{"compound": "Mg4MnTe5", "space_group": "#82", "method": "r2SCAN+rVV10", "nearest neighbours (Mn–Te) [Å]": 2.73, "nearest neighbours (Mg–Te) [Å]": 2.78}
{"compound": "NaBaTaSe4", "space_group": "#11", "method": "r2SCAN+rVV10", "nearest neighbours (Ta–Se) [Å]": 2.36, "nearest neighbours (Na–Se) [Å]": 3.08, "nearest neighbours (Ba–Se) [Å]": 3.22}
{"compound": "C3H6MnN4O4", "space_group": "#29", "method": "r2SCAN+rVV10", "nearest neighbours (O–H) [Å]": 0.97, "nearest neighbours (C–H) [Å]": 1.09, "nearest neighbours (C–O) [Å]": 1.26, "nearest neighbours (N–N) [Å]": 1.31, "nearest neighbours (C–N) [Å]": 1.33, "nearest neighbours (Mn–O) [Å]": 2.13}
{"compound": "Zr2NiAl3", "space_group": "#194", "method": "r2SCAN meta-GGA", "nearest neighbours (Ni–Al) [Å]": 2.55, "nearest neighbours (Zr–Al) [Å]": 3.01}
{"compound": "K2AgTaSe4", "space_group": "#70", "method": "r2SCAN+rVV10", "nearest neighbours (Ta–Se) [Å]": 2.41, "nearest neighbours (Ag–Se) [Å]": 2.64, "nearest neighbours (K–Se) [Å]": 3.43}
{"compound": "La2Mo2C3", "space_group": "#12", "method": "r2SCAN meta-GGA", "nearest neighbours (Mo–C) [Å]": 2.05, "nearest neighbours (La–C) [Å]": 2.59}
{"compound": "Ca2HfPt7As3", "space_group": "I-4m2", "method": "r2SCAN meta-GGA", "nearest neighbours (Pt–As) [Å]": 2.39, "nearest neighbours (Hf–Pt) [Å]": 2.81, "nearest neighbours (Pt–Pt) [Å]": 2.81, "nearest neighbours (Ca–Pt) [Å]": 3.10}
{"compound": "CsWCl6", "space_group": "#15", "method": "r2SCAN+U+rVV10", "nearest neighbours (W–Cl) [Å]": 2.33, "nearest neighbours (Cs–Cl) [Å]": 3.53}
{"compound": "CsRb2AcF6", "space_group": "#12", "method": "r2SCAN meta-GGA", "nearest neighbours (Ac–F) [Å]": 2.41, "nearest neighbours (Rb–F) [Å]": 2.75, "nearest neighbours (Cs–F) [Å]": 2.91}
{"compound": "NaTl2SnBr5", "space_group": "#36", "method": "r2SCAN+rVV10", "nearest neighbours (Sn–Br) [Å]": 2.82, "nearest neighbours (Na–Br) [Å]": 2.89, "nearest neighbours (Tl–Br) [Å]": 3.13}
{"compound": "CsZn2InCl6", "space_group": "C2/c", "method": "r2SCAN+rVV10", "nearest neighbours (Zn–Cl) [Å]": 2.21, "nearest neighbours (In–Cl) [Å]": 2.97, "nearest neighbours (Cs–Cl) [Å]": 3.53}
{"compound": "Y2Pd5Pt5", "space_group": "#47", "method": "r2SCAN meta-GGA", "nearest neighbours (Pd–Pt) [Å]": 2.63, "nearest neighbours (Pt–Pt) [Å]": 2.63, "nearest neighbours (Y–Pd) [Å]": 3.02}
{"compound": "La5PdGe2", "space_group": "Pbam", "method": "r2SCAN meta-GGA", "nearest neighbours (La–Pd) [Å]": 2.90, "nearest neighbours (La–Ge) [Å]": 3.21}
{"compound": "Ca2AuZn7", "space_group": "P-4m2", "method": "r2SCAN meta-GGA", "nearest neighbours (Zn–Zn) [Å]": 2.46, "nearest neighbours (Au–Zn) [Å]": 2.59, "nearest neighbours (Ca–Zn) [Å]": 3.18}
{"compound": "CsK2At3", "space_group": "#164", "method": "r2SCAN+rVV10", "nearest neighbours (K–At) [Å]": 3.61, "nearest neighbours (Cs–At) [Å]": 3.88}
{"compound": "Hf4W2Al3C3", "space_group": "#15", "method": "r2SCAN meta-GGA", "nearest neighbours (W–C) [Å]": 2.12, "nearest neighbours (Hf–C) [Å]": 2.25, "nearest neighbours (Al–Al) [Å]": 2.74}